PW91 gives ZrPtSi2(1 0 0) surface (Pmn21) (d_slab = 8.2 Å) an electron work function of 4.0 eV.
r²SCAN+rVV10 predicts that a sheet of Sb4SeSTe4 (Pm) (2 layers) has an energy of cleavage of 0.3 J/m².
PBE+D3(BJ) gives a neutral Ga vacancy in InGaS2 (P-6m2) (32-atom cell) (remark: doubtful: the moment doesn't fit the electron count, so bands are partly filled on this k-mesh) a total spin magnetic moment of the cell of 0.502 μB and a largest atomic spin magnetic moment of 0.045 μB.
PET-OMAD-S (machine-learned potential) predicts that the (1 1 1) surface of red copper oxide (Cu2O) (Pn-3m) (d_slab = 10.0 Å) has a surface formation energy of 0.8 J/m².
LDA gives Se substituting for S in AgBiS (Pnma) (1 in 8) (remark: doubtful: it includes the strain energy of another functional's geometry) an energy of substitution of 0.3 eV.
r2SCAN predicts that cubic dimagnesium germanide(1 1 1) surface (d_slab = 14.7 Å) has a surface formation energy of 0.7 J/m².
PBE gives Au4N3F3 (C2) a formation energy per atom of 0.4 eV atom⁻¹.
PBE predicts that NbWCSi (Pmm2) has a DOS near E_F (about ±0.4 eV) of 0.438 states/eV per atom.
LDA predicts that KMn2As2 (I4/mmm) has a largest atomic spin magnetic moment of 3.424 μB.
PBE+D3(BJ) predicts that the neutral Se_S defect in ordered ZnS0.5Se0.5 (P3m1) (36-atom supercell, elemental reference states) (remark: doubtful: it includes the strain energy of another functional's geometry) has a formation enthalpy of 0.7 eV.
rVV10 predicts that a sheet of Mo2S3Se (Cm) (2 layers) (remark: doubtful) has an ionization potential (IP) of 5.8 eV.
PBE predicts that WNb (Cmmm) has an atomic volume of 17 Å3/atom.
optB88-vdW predicts that an atomically thin sheet of ordered W0.5Mo0.5Se2 (Pmmn) (1L) has an energy of cleavage of 0.4 J/m².
r2SCAN predicts that the neutral Ni_As defect in NiAsSe (P213) (24-atom simulation cell) (remark: doubtful) has a total spin magnetic moment of the cell of 2.227 μB and a largest atomic spin magnetic moment of 0.971 μB.
PBEsol predicts that t-lanthanum orthoniobate(0 0 1) surface (d_slab = 5.7 Å) has an ionization potential (IP) of 6.8 eV.
PBE predicts that Cd2SeSO8 (Pm) has an atomic volume of 14 Å3/atom.
r2SCAN predicts that the neutral Ni_Pt defect in Fe6PtNi (P4/mmm) (32-atom supercell, elemental reference states) (remark: doubtful: it includes the strain energy of another functional's geometry) has a formation enthalpy of 0.4 eV.
PBEsol gives In2GaP3 (P3m1) a cell parameter a of 4.052 Å and a unit-cell parameter c of 9.960 Å.
LDA predicts that ordered Sc0.5Al0.5N (R-3m) (+2% in-plane biaxial strain, (0001)-oriented (pseudocubic {111})) has a cell parameter a of 3.062 Å and a unit-cell parameter c of 29.14 Å.
r²SCAN+D3(BJ) gives Mg2CaCl6 (C2/m) an atomic volume of 24 Å3/atom.
PBEsol+U gives PdCoO2 delafossite(11-20) surface (d_slab = 7.2 Å) a DOS near E_F (about ±0.2 eV) of 0.215 states/eV per atom.
PBE predicts that the neutral V_Ga defect in ordered In0.75Ga0.25As0.5Sb0.5 (R3m) (32-atom supercell, elemental reference states) has a formation enthalpy of 2.2 eV.
r2SCAN gives ε-Cu3Sn(1 0 0) surface (Pmmn) (d_slab = 6.4 Å) an average nearest-neighbor distance of 2.606 Å, a slab thickness between the outermost nuclei of 4.784 Å and a min. internuclear distance of 2.528 Å.
PBEsol gives PbCdSeTe (R3m) a lowest ω_opt(Γ) (< 0 if imaginary) of 60.50 cm-1.
PBE gives LaPd2Si2(1 0 0) surface (I4/mmm) (d_slab = 8.6 Å) a surface formation energy of 1.3 J/m².
WC predicts that Zr3Cu2Pd2Si2 (Amm2) (remark: doubtful: it includes the strain energy of another functional's geometry) has an energy relative to the composition-weighted average of Zr3Cu4Si2 and Zr3Pd4Si2 in their P31m forms of -40.48 meV/atom.
rSCAN predicts that zinc-blende Si0.5Ge0.5(1 1 0) surface (F-43m) (9.8 Å layer with hydrogen surface passivation) has an ionization potential (IP) of 4.7 eV.
RPBE+D3 predicts that α-quartz silicon(IV) oxide(0001) surface (d_slab = 7.3 Å) (remark: doubtful: it includes the strain energy of another functional's geometry) has a surface formation energy of 2.3 J/m². In experiments on SiO2 (quartz, P3121), the mean surface energy is 0.78 J/m² (powder).
LDA predicts that RuCuAl (F-43m) (remark: doubtful: it includes the strain energy of another functional's geometry) has a formation energy per atom of 0.2 eV atom⁻¹.
PW91 predicts that PdNi(10-10) surface (R-3m) (d_slab = 5.4 Å) has a DOS near E_F (about ±0.2 eV) of 1.611 states/eV per atom, a spin polarisation near the Fermi level of -76.78 % and a largest atomic spin magnetic moment of 0.920 μB.
LDA predicts that a sheet of GeBiSbSe4 (R3m) (1 layer) (remark: doubtful) has an ionization potential (IP) of 5.2 eV.
PBE gives an atomically thin sheet of ordered W0.5Mo0.5S1.5Se0.5 (Cm) (1L) (remark: doubtful) an ionization potential (IP) of 5.9 eV.